Calculated properties

Within GGA-PBEsol, tetragonal AgClRaS (P4/nmm, tetragonal) is found to have a softest optical mode frequency at q = 0 (negative if unstable) of 26.17 cm^-1, a one-third of the trace of the high-frequency dielectric tensor of 5.849 and an orientationally averaged refractive index in the long-wavelength limit of 2.419.
Within vdW-DF-cx, tetragonal CaS$_2$Sn (P4/mmm, tetragonal) is found to have a softest optical mode frequency at q = 0 (negative if unstable) of 75.27 cm^-1.
Within GGA-PBEsol, hexagonal BrHSeSr (P6$_3$mc, hexagonal) is found to have a softest optical mode frequency at q = 0 (negative if unstable) of 37.46 cm^-1.
Within GFN1-xTB (tight binding), orthorhombic Al$_5$As$_5$InN (Pmm2, orthorhombic) is found to have a softest optical mode frequency at q = 0 (negative if unstable) of -41.60 cm^-1.
Within GGA-PBEsol, monoclinic Ag$_2$Au$_9$Cu (C2/m, monoclinic) is found to have a softest optical mode frequency at q = 0 (negative if unstable) of 49.01 cm^-1.
Within SevenNet-0 (machine-learned potential), Sn2Zr2O (P4/mmm) is found to have a softest optical mode frequency at q = 0 (negative if unstable) of -67.31 cm^-1.
Within MACE-MPA-0 (machine-learned potential), tetragonal Nb$_7$Pb (I4/mmm, tetragonal) is found to have a softest optical mode frequency at q = 0 (negative if unstable) of 93.67 cm^-1.
tetragonal FeMn$_2$Ni$_2$Pt (P4mm, tetragonal) was studied in MACE-MPA-0 (machine-learned potential), where its softest optical mode frequency at q = 0 (negative if unstable) equals 82.79 cm^-1.